Q: What does r2SCAN meta-GGA give for hexagonal Rh6ZrSc (No. 194)?
A: The L* is 81, the redness (a*) is 4, the CIELAB b* is 6 and the CIELAB chroma C* is 8.